Mo₄S₃Se₄Te (space group P3m1, #156), neutral vacancy on the molybdenum sublattice (site 2 of 4), 48-atom supercell by PBE+D3(BJ) => mean outward relaxation of the nearest neighbours around the defect -0.034 Å, largest atomic shift in the host crystal 0.117 Å
ilmenite-type LiNbO3 (space group R-3), (0001) surface, 18.9 Å film by DFT (LDA) (remark: doubtful: it includes the strain energy of another functional's geometry) => surface energy σ 0.36 J/m^2
Hf₂N₃Ti (space group C2/m, #12), carbon substitutional on nitrogen (site 2 of 2), sublattice concentration 1/15 by DFT-PBEsol => unit cell dimension a 5.421 Å, length of lattice vector b 9.386 Å, cell parameter along the c axis 3.135 Å, average of the 6 shortest interatomic distances from the doping site 2.184 Å, relative change in mean atomic volume 0.506 %
CoHfNiSi₂(010) slab (space group C2/m, #12), 7.4 Å thick film by MACE-MPA-0 (machine-learned potential) => surface energy σ 2.20 J/m^2
CMoW (space group I4̄m2, #119), silicon substitutional on carbon (next to 2 Mo and 4 W), sublattice concentration 1/10 by DFT-PBEsol => substitution energy 3.77 eV
Ga2AlP3 (space group P3m1), (11-20) surface, 3.8 Å film by PW91 => VBM depth below vacuum 5.77 eV
CHf₂N₂Zr₂ (space group R3m, #160), neutral vacancy on the hafnium sublattice (6-fold site), supercell size: 28 atoms, reference: pure elements by DFT-PBEsol => E_form 5.77 eV
Bi₂Rb (space group Fd3̄m, #227), potassium substitutional on rubidium, sublattice concentration 1/8 by DFT-r2SCAN (remark: doubtful) => DOS within ~0.4 eV of EF 0.404 states/eV per atom